DFT results

(001) face of silicon (2×1 structure, rest of the surface covered with H), band of the twist of SiH2 bonded to two Si (mixed with the rock of SiH3 bonded to Si; wag of SiH2 bonded to two Si; one mode per cell) at the reacting site after the step Si2H6(g) → Si2H5* + H* (at the two atoms of one dimer (bare Si and bare Si)), 2.4 nm² supercell; r²SCAN+rVV10 (remark: not checked against measurements; this method's intensities are noisy on Si and Ge, and weak ones by twofold or more; the product may have lower forms); infrared intensity per cell for polarization perpendicular to the surface: 4.7 km/mol
a-SiO₂ surface at a coverage of 4.1 OH/nm², band of the antisymmetric Si-O stretch of O bonded to two Si (the higher in wavenumber of 2 such; one mode per cell) at the reacting site after the step O-H* + O-SiH3* → (O)2SiH2* + H2 (earlier: SiH3(NiPr2) binds at O-H and loses NiPr2 as HNiPr2), 1.5 nm² supercell; rev-vdW-DF2 (remark: not checked against measurements; one small patch, and a learned potential made the glass; the product may have lower forms); infrared intensity per cell for polarization perpendicular to the surface: 160 km/mol